Computed values

scandium sesquiselenide [R-3, rhombohedral] by RPA@r²SCAN → formation enthalpy -1.91 eV atom⁻¹